Computed values

compound; symmetry; case; functional; remark; result
tetragonal LiNbPt2; #123; +2% biaxial strain in the (001) plane, other dimensions held; PBEsol; -; "electronic DOS in a window of about ±0.2 eV centered on the Fermi energy 0.609 states/eV per atom; mean Fermi velocity ⟨v_F⟩ 5.348 10⁵ m/s; strain energy 12.31 meV atom⁻¹; mean in-plane stress σ_∥ (positive = tensile) 6.472 GPa"
FePdNi6; P4/mmm; -; PBEsol+SOC; -; "electronic DOS in a window of about ±0.2 eV centered on the Fermi energy 1.242 states/eV per atom; largest on-site spin moment 2.796 μ_B; magnitude of the largest atomic orbital magnetic moment 0.049 μ_B"
rhombohedral Cu5Sn; #155; -; PBEsol; -; electronic DOS in a window of about ±0.2 eV centered on the Fermi energy 0.280 states/eV per atom
Rh2RuAl4; R3m; +1% biaxial strain in the (0001) plane; PBEsol; doubtful: the average over energy may be far from the value at the Fermi level itself, and can even change the other way; electronic DOS in a window of about ±0.2 eV centered on the Fermi energy 0.655 states/eV per atom
Pt4Cu3; I4/mmm; on the lattice of Au4Cu3; PBEsol; -; "electronic DOS in a window of about ±0.2 eV centered on the Fermi energy 1.237 states/eV per atom; polycrystalline shear modulus in the Voigt-Reuss-Hill approximation 31.89 GPa; VRH Young's modulus 89.12 GPa; single-crystal elastic constant C11 164.2 GPa; single-crystal elastic constant C12 123.3 GPa; single-crystal elastic constant C13 143.6 GPa"
orthorhombic Co3Fe3Ni2; #71; -; TASK; -; "electronic DOS in a window of about ±0.2 eV centered on the Fermi energy 0.454 states/eV per atom; spin polarisation in the vicinity of the Fermi level -47.31 %; largest on-site spin moment 3.069 μ_B"
monoclinic CrFeRu2Ta2; #12; +4.5% uniaxial strain along [100], other dimensions held; r2SCAN; -; "electronic DOS in a window of about ±0.2 eV centered on the Fermi energy 1.090 states/eV per atom; spin polarisation in the vicinity of the Fermi level 3.34 %; largest on-site spin moment 2.595 μ_B; strain energy 52.20 meV atom⁻¹; uniaxial stress (tension positive) 14.67 GPa"
Ti3Si; Fm-3m; -; HISS; -; "electronic DOS in a window of about ±0.2 eV centered on the Fermi energy 0.274 states/eV per atom; spin polarisation in the vicinity of the Fermi level -34.48 %; largest on-site spin moment 1.693 μ_B"
La5As4Sb; I4/mmm; -; PBEsol; -; electronic DOS in a window of about ±0.2 eV centered on the Fermi energy 0.104 states/eV per atom
tetragonal ordered CoGa0.8Al0.2; #123; -; HSE12s+SOC; doubtful: the cells may be in different spin or electronic states, so their differences needn't come from the stated change; electronic DOS in a window of about ±0.2 eV centered on the Fermi energy 0.258 states/eV per atom
monoclinic CoGaGeSc2; #12; -4.5% uniaxial strain along [100]; HSE06; -; electronic DOS in a window of about ±0.2 eV centered on the Fermi energy 0.391 states/eV per atom
tetragonal AlFeSn; #107; on the lattice of FeAlGe; r2SCAN; -; "electronic DOS in a window of about ±0.2 eV centered on the Fermi energy 0.148 states/eV per atom; spin polarisation in the vicinity of the Fermi level 99.78 %; polycrystalline shear modulus in the Voigt-Reuss-Hill approximation 111.0 GPa; VRH Young's modulus 292.7 GPa; single-crystal elastic constant C11 323.2 GPa; single-crystal elastic constant C12 225.8 GPa"
RuCoAg2Al6; P3m1; -1.2% biaxial strain in the (10-10) plane; r2SCAN; -; "electronic DOS in a window of about ±0.2 eV centered on the Fermi energy 0.337 states/eV per atom; strain energy 3.669 meV atom⁻¹; mean in-plane stress σ_∥ (positive = tensile) -3.122 GPa"
rhombohedral Nb3V4; #166; on the lattice of V4Mo3; r2SCAN; -; electronic DOS in a window of about ±0.2 eV centered on the Fermi energy 1.505 states/eV per atom
cubic CuMo3; #223; -; PBEsol; -; electronic DOS in a window of about ±0.2 eV centered on the Fermi energy 0.816 states/eV per atom
CSi3; P-4m2; -; r2SCAN+SOC; -; electronic DOS in a window of about ±0.2 eV centered on the Fermi energy 0.084 states/eV per atom
Ta4Ru5Al; P4/mmm; -; BEEF-vdW; -; electronic DOS in a window of about ±0.2 eV centered on the Fermi energy 0.783 states/eV per atom
rhombohedral Cu3Pt5; #166; -; r2SCAN; doubtful; electronic DOS in a window of about ±0.2 eV centered on the Fermi energy 0.582 states/eV per atom
TiNb2Si2; P4/mbm; -; PBEsol; -; electronic DOS in a window of about ±0.2 eV centered on the Fermi energy 0.285 states/eV per atom
Fe6PtPdNi2; P4mm; -; r2SCAN; -; "electronic DOS in a window of about ±0.2 eV centered on the Fermi energy 0.654 states/eV per atom; spin polarisation in the vicinity of the Fermi level -59.50 %; largest on-site spin moment 3.184 μ_B"
rhombohedral BSbSe; #166; -; LDA; -; electronic DOS in a window of about ±0.2 eV centered on the Fermi energy 0.144 states/eV per atom
Hf4MnCu; P4/mmm; +0.5% uniaxial strain along [100]; PBEsol; -; "electronic DOS in a window of about ±0.2 eV centered on the Fermi energy 1.282 states/eV per atom; spin polarisation in the vicinity of the Fermi level -19.75 %; largest on-site spin moment 0.357 μ_B; strain energy 0.201 meV atom⁻¹; uniaxial stress (tension positive) 0.793 GPa"
tetragonal AuMn2RuSb2; #115; -; WC; -; "electronic DOS in a window of about ±0.2 eV centered on the Fermi energy 0.499 states/eV per atom; spin polarisation in the vicinity of the Fermi level 58.90 %; largest on-site spin moment 3.592 μ_B"
C2Si3; Imma; -; LAK; doubtful; electronic DOS in a window of about ±0.2 eV centered on the Fermi energy 0.149 states/eV per atom
Fe2MnNi; Fm-3m; on the lattice of Fe2MnPt; rVV10; -; "electronic DOS in a window of about ±0.2 eV centered on the Fermi energy 1.326 states/eV per atom; mean Fermi velocity ⟨v_F⟩ 1.587 10⁵ m/s; spin polarisation in the vicinity of the Fermi level -37.26 %; largest on-site spin moment 2.762 μ_B"
Al2O; I41/amd; on the lattice of Sc2O; PBEsol; -; electronic DOS in a window of about ±0.2 eV centered on the Fermi energy 0.312 states/eV per atom
PdNi2Zn; P4/mmm; on the lattice of PdNi2Al; v2-sregTM; -; "electronic DOS in a window of about ±0.2 eV centered on the Fermi energy 0.722 states/eV per atom; mean Fermi velocity ⟨v_F⟩ 3.652 10⁵ m/s; spin polarisation in the vicinity of the Fermi level -54.39 %; largest on-site spin moment 0.569 μ_B"
cubic MgNi7; #225; -; r2SCAN; -; "electronic DOS in a window of about ±0.2 eV centered on the Fermi energy 0.984 states/eV per atom; spin polarisation in the vicinity of the Fermi level -66.83 %; largest on-site spin moment 0.756 μ_B"
tetragonal C2NbZr; #123; on the lattice of TiNbC2; PBEsol; -; "electronic DOS in a window of about ±0.2 eV centered on the Fermi energy 0.284 states/eV per atom; mean Fermi velocity ⟨v_F⟩ 7.132 10⁵ m/s"
tetragonal RhTi2; #139; -; r2SCAN; -; "electronic DOS in a window of about ±0.2 eV centered on the Fermi energy 0.422 states/eV per atom; mean Fermi velocity ⟨v_F⟩ 4.430 10⁵ m/s"
D1a Ni4W; -; -; r2SCAN; -; electronic DOS in a window of about ±0.2 eV centered on the Fermi energy 0.876 states/eV per atom
tetragonal Ge3HfLa2Rh4; #115; -2% biaxial strain in the (100) plane; r2SCAN-L; -; electronic DOS in a window of about ±0.2 eV centered on the Fermi energy 0.527 states/eV per atom